At the MS1 level, Y3Cu4Si2(001) surface [No. 12] (7.7 Å thick film) (remark: doubtful: it includes the strain energy of another functional's geometry) shows an E_surf of 1.18 J/m².
At the PBEsol level, Ir8Cu(110) surface [No. 139] (5.7 Å thick film) shows an E_surf of 3.19 J/m².
According to HSE06, Ca2Au2Zn(100) surface [No. 127] (7.3 Å thick film) (remark: doubtful: it includes the strain energy of another functional's geometry) has an E_surf of 0.73 J/m².
At the LAK level, the (11-20) surface plane of potassium tribromide (KBr3) [No. 166] (10.6 Å thick film) (remark: doubtful: it includes the strain energy of another functional's geometry) shows an E_surf of 0.10 J/m².
At the PET-OMat-S (machine-learned potential) level, the (0001) surface of Pd6AuIn8 [R-3] (11.0 Å film) shows an E_surf of 0.73 J/m².
At the LDA level, KBiSeTe(11-20) surface [No. 160] (4.4 Å thick film) (remark: doubtful: it includes the strain energy of another functional's geometry) shows an E_surf of 0.31 J/m².
At the MACE-MPA-0+D3(BJ) (machine-learned potential) level, K2Li2SnTe4(110) surface [No. 42] (13.0 Å thick film) shows an E_surf of 0.33 J/m².
At the HSE06 level, RaSr2S3(11-20) surface [No. 164] (8.7 Å thick film) shows an E_surf of 0.71 J/m².
According to HSE06, RhZnSn(110) surface [No. 216] (6.4 Å thick film) (remark: doubtful: it includes the strain energy of another functional's geometry) has an E_surf of 1.12 J/m².
According to PBEsol, In3SnBi(110) surface [No. 12] (8.3 Å thick film) has an E_surf of 0.45 J/m².
According to PBEsol, the (100) surface of NbPd4 [I4/m] (6.2 Å film) has an E_surf of 2.40 J/m².
According to r2SCAN, MoRuNi(010) surface [No. 11] (10.6 Å thick film) has an E_surf of 2.64 J/m².